Calculated properties

Task: estimate the DFT-r2SCAN result for Sc₄N₃ [R3̄m].
Answer: ΔHf -1.88 eV/atom

Q: What does DFT-r2SCAN give for Fe₂ErB₂ [I4/mmm]?
A: The ΔHf is -0.39 eV/atom.

Task: estimate the DFT-HSE06 result for Al₃CuSb₂Se₂ [P4̄m2].
Answer: ΔHf -0.49 eV/atom

Task: estimate the DFT-r2SCAN result for Bi₂Tl₃Rb₃ [Cmcm].
Answer: ΔHf -0.34 eV/atom

Q: What does DFT-r2SCAN give for Ni₇Fe₅ [P4/mmm]?
A: The ΔHf is -0.11 eV/atom.

Task: estimate the r²SCAN+rVV10 result for HgMg₄S₅ [R3̄m].
Answer: ΔHf -1.35 eV/atom

Task: estimate the DFT-r2SCAN result for Sn₃Rh₄As [Pm].
Answer: ΔHf -0.50 eV/atom

Q: What does DFT-r2SCAN give for Ta3AlC2 [P63/mmc]?
A: The ΔHf is -0.65 eV/atom.